Simulation summary

SiOCN glass (H atomic fraction 11%, model stoichiometry Si40O40N18C10H14), reaction Si-N + CH3OH → Si-OCH3 + H-N of one molecule with one Si-N bond, at a single typical bond 1.78 Å long, where the attacked Si has 1 Si–O, 2 Si–N and 1 Si–C bonds and the leaving N has 3 N–Si bonds, the reacting one at 109° and 126° to the others by r2SCAN+rVV10 (remark: barely checked against measurements; the glass is a bond-switching model; probably about 0.2 eV too low, to judge by coupled cluster on molecules; the attacked bond doesn't fully break; a higher saddle may lie on the way) -> transition-state energy (relative to the free gas and the empty glass) 2.09 eV, activation barrier (from the molecule's lowest state beside the bond) 2.33 eV
step Al(C2H5)2I* → Al(C2H5)I* + C2H5* on the θ phase of CuAl2, (101) facet, Al/Cu-terminated by optB88-vdW//rev-vdW-DF2 (remark: this method puts whole depositions too far uphill; a bond is so stretched that an adsorbate may be little more than its pieces) -> reaction energy (each species adsorbed separately) 0.11 eV
amorphous Ga-Zn mixed oxide with a molar Ga-to-Zn ratio of 1:1, O atom (bonded to 1 Ga and 2 Zn at 1.82 to 1.93 Å), defect-free quenched configuration #5 by r²SCAN (remark: such values missed their lab check; a learned potential made the glass; the sign means little, as η is near 1) -> quadrupole coupling C_Q of ¹⁷O -3.87 MHz, field-gradient asymmetry η 0.94
non-crystalline SiO2 with 4.1 F atoms per square nanometre, etch step (*O)2SiF2 + F(g) → (*O)SiF3 + *O• (F• breaking the Si-O back bond, from the Si side; once the site has reacted with 1 HF), site with one Si atom initially bonded to two F (1.56, 1.57 Å) and two O (1.60, 1.60 Å), 1.45 nm² surface cell by RPBE//r2SCAN+rVV10 (remark: not checked against measurements; one patch of a glass that a learned potential made; one site of one small amorphous model; the surface is metastable, as it has a lower form) -> adsorption energy before reaction (negative if bound) -0.16 eV, reaction energy (from the separated reactants to the product) -0.79 eV
wurtzite GaN in P63mc, Al on Ga's site next to a vacancy of Ga, charge -3, C1 symmetry by r²SCAN -> bond length Al-N (the shortest at the defect) 1.795 Å, net spin moment 0 μB
dissociative electron ionisation of an isolated Co(CF3)(CO)3 molecule into Co(CF3)(CO)2⁺, neutral CO and 2 outgoing electrons by PBE0-D3(BJ)//ωB97X-D3(BJ) (remark: not checked against measurements; a ground state's spin is unsure) -> thermochemical threshold energy at 0 K 9.12 eV
conversion of Ta(CH3)2(NH2)Cl2* + H* to Ta(CH3)(NH2)Cl2* + CH4* on the N termination of ε-TaN(10-11) by harmonic transition-state theory on r2SCAN+rVV10//rev-vdW-DF2 (remark: the same calculation in rev-vdW-DF2 missed its lab check on barriers; a bond is so stretched that an adsorbate may be little more than its pieces; the barrier may be far too high, as the path may not begin at the reactant's lowest pose) -> log10 of the forward rate constant in s⁻¹ (200 °C, per site at unit coverages) -5.1, log10 of the forward rate constant in s⁻¹ (300 °C, per site at unit coverages) -1.8, log10 of the forward rate constant in s⁻¹ (400 °C, per site at unit coverages) 0.5
layered hexagonal phase of GaN containing calcium at 16.7% and zirconium at 16.7% of the cation sites, constrained to stay flat, wz (0001) in-plane lattice, ε∥ = +2%, 1 SQS, Ga32Ca8Zr8N48 by HSE06 on r2SCAN+rVV10 geometries (remark: not checked against measurements) -> highest filled level relative to the wurtzite film's (aligned at the anions) 0.20 eV, lowest empty level relative to the wurtzite film's (aligned at the anions) 0.09 eV
amorphous In-Zn oxide (In:Zn = 1:3), O atom (bonded to 4 Zn; 3.04 Å from the defect) at interstitial H (charge -1; as H on metal; nearest metals Zn at 1.6 Å, Zn at 1.9 Å, In at 2.2 Å, Zn at 3.0 Å and Zn at 3.1 Å) by HSE06 on r2SCAN geometries (remark: such values missed their lab check; a learned potential made the glass; usually not the lowest form at this charge) -> quadrupole coupling C_Q of ¹⁷O 2.32 MHz
β-Ga2O3 in C2/m, Be on Ga's site, charge +1, spin 1, on the Ga site with 4 O at a mean 1.84 Å, about C1 symmetry, nucleus: Ga with 6 O at 1.92 to 2.15 Å, 2.15 Å from the atom with the most spin, mean of 2 alike by DD-PBE0 on HSE06 geometries (remark: a lower, rearranged state exists) -> quadrupole coupling eQVzz/h of ⁶⁹Ga 27.3 MHz, net spin on the atom (in its Voronoi cell) -0.006 electrons
clean Ge(001)-(2×1) apart from the reaction site, reaction SH* → S* + H* (decomposition of an adsorbed fragment; the group's H moves to a surface Ge atom that is two bonds from its site, and its S atom bonds to a surface Ge atom that is bonded to its site) at the two atoms of one dimer (Ge-SH and Ge-H), 2.56 nm² surface cell by rev-vdW-DF2//r2SCAN+rVV10 (remark: r2SCAN+rVV10 missed its lab check on barriers; may be too high, as neighbouring dimers tilt alike at a saddle) -> activation barrier (largest rise from a minimum to a saddle) 1.15 eV, reverse barrier (largest rise from a minimum to a saddle) 1.16 eV
monoclinic (P21/c) Hf0.5Zr0.5O2 with Sr on 3.12% of the cation sites and compensating vacancies on 1.56% of the O sites, clamped to the polar phase's (111) plane at +1% biaxial strain, in its own lowest orientation, one quasi-random Zr16Hf15SrO63 cell by r2SCAN+rVV10 (remark: not checked against measurements) -> energy relative to the polar Pca21 film 29.8 meV per formula unit